1. K7Ca8Bi8CdCl48 (P-3): r2SCAN calculated Eg 0.79 eV
2. rhombohedral Pb1 S2 Sr1 (R-3m): r2SCAN shear modulus 32 GPa, modulus of elasticity in tension 81 GPa
3. hexagonal Ac1 Al1 Sr1(0001) surface (P6_3/mmc): r2SCAN (remark: perhaps lowered by a distortion) specific surface energy 0.71 J/m²
4. tetragonal Cd5 S1 Se4 (I-4m2): r2SCAN magnetization M 0.00 μB/atom
5. Li3InNb8O22 (P1): r2SCANh volume 12.2 Å³/atom
6. hexagonal Ba3 Co1 O9 Sb2 (P6_3/mmc), bands: r2scan, kelvin: 600: r2SCAN+DMFT on the frontier bands at 600 K, paramagnetic Eg from paramagnetic frontier-band DMFT 2.9 eV, persistent local magnetic moment along one axis in the paramagnetic state (frontier-band DMFT) 3 Bohr magnetons
7. MgRuSb (F-43m), (210) surface: r2SCAN+rVV10 work function 3.90 eV
8. triclinic Ag2 Hg1 S1 Se3 Sn1 (P1): HSE06 calculated smallest direct band-gap energy Eg,dir 0.96 eV
9. tetragonal S1 Zr3 (P4_2/n): r2SCAN+rVV10 shear modulus 63 GPa, modulus of elasticity in tension 162 GPa
10. orthorhombic Ga1 Ge1 Nb1(131) surface (Cmcm): r2SCAN+rVV10 work function 4.38 eV
11. orthorhombic Bi3 Fe1 O6 (Cmc2_1): r2SCAN+U magnetization M 0.00 μB/atom
12. orthorhombic La3 P4 Rh4(107) surface (Immm): r2SCAN specific surface energy 1.07 J/m²
13. tetragonal Cd2 Se1 Te1 (P-4m2), point defect Cu_Cd: r2SCAN+rVV10, against HSE06's band edges EA − EV 0.74 eV, distance of the deepest charge transition level from the closer band edge 0.62 eV, defect-related photoluminescence (PL) peak energy 0.47 eV, classical capture barrier 0.38 eV
14. PdPb2 (I4/mcm), (110) surface: r2SCAN DFT-r2SCAN adsorption energy of atomic hydrogen -0.04 eV, E_ads of CO (r2SCAN) -0.79 eV, r²SCAN adsorption energy difference ΔE_H − ΔE_CO 0.75 eV
15. monoclinic Ba(C2H2O4)(C2O4)·2H2O (C2/c): r2SCAN shear modulus 17 GPa, modulus of elasticity in tension 42 GPa
16. CuSn2 (Fm-3m): PBEsol ΔEf 0.01 eV/atom